* m-HfO2, Ru interstitial, total spin moment of 0 μB in the 0 charge state and 1 μB in the -1 charge state, with a metastable structure in the -1 charge state: r2SCAN + one-dimensional multiphonon theory with HSE06 coupling (remark: one charge is never the lowest (negative U); from an extrapolated curve; near or past the s-wave limit, so it only shows fast capture; such values missed their lab check badly, and real capture can be far faster) electron capture cross-section σn at room temperature via direct multiphonon emission, defect charge q = 0 before capture 7.8e-15 cm²